First-principles data

Task: estimate the r2SCAN result for zinc-blende GeC [F-43m].
Answer: crystal density 5.899 g/cm³, average distance from each atom to its closest neighbor 1.978 Å, a 4.568 Å and shortest interatomic distance involving Ge 1.978 Å

Task: estimate the r2SCAN result for WNb2Mo3 [Cmmm].
Answer: crystal density 11.12 g/cm³, average distance from each atom to its closest neighbor 2.743 Å, a 3.195 Å, unit-cell parameter b 4.539 Å, unit-cell edge length c 13.54 Å and mean W-site bond distance (CN = 8) 2.743 Å

Q: What does r2SCAN+D3(BJ) give for Hf2H4SeS3 [Cm, No. 8]?
A: The crystal density is 4.535 g/cm³, the average distance from each atom to its closest neighbor is 1.833 Å, the a is 17.96 Å, the unit-cell parameter b is 3.665 Å, the unit-cell edge length c is 6.339 Å and the conventional unit-cell parameter β is 109.8 °.

Task: estimate the r2SCAN result for Sr2OIBr [Ima2, No. 46].
Answer: crystal density 4.371 g/cm³, average distance from each atom to its closest neighbor 2.723 Å, a 6.371 Å, unit-cell parameter b 12.51 Å, unit-cell edge length c 7.592 Å and average distance from I to its 10 nearest neighbors 3.694 Å

Q: What does PBEsol give for ScHfN [P3m1, No. 156]?
A: The crystal density is 8.536 g/cm³, the average distance from each atom to its closest neighbor is 2.213 Å, the a is 3.193 Å, the unit-cell edge length c is 5.232 Å and the mean Hf-site bond distance (CN = 3) is 2.213 Å.

Q: What does HSE06 give for Ra2Be4AsP3 [Amm2]?
A: The crystal density is 5.706 g/cm³, the average distance from each atom to its closest neighbor is 2.477 Å, the a is 5.388 Å, the unit-cell parameter b is 5.386 Å, the unit-cell edge length c is 13.15 Å and the average distance from P to its 4 nearest neighbors is 2.254 Å.

Task: estimate the r2SCAN result for Ga3Te2 [C2/m, No. 12] (remark: doubtful: two programs disagree under PBEsol).
Answer: crystal density 6.200 g/cm³

Task: estimate the r2SCAN result for Fe3Si [Fm-3m, No. 225] (-1.2% uniaxial strain along [110]).
Answer: crystal density 7.305 g/cm³, average distance from each atom to its closest neighbor 2.433 Å, minimum first-shell distance around Fe 2.432 Å, maximum distance from Fe to its first-shell neighbors 2.439 Å and average Poisson strain 0.579 %
Experimentally, unstrained Fe3Si (Fm-3m) has a density of 7.24 g/cm³ (X-ray).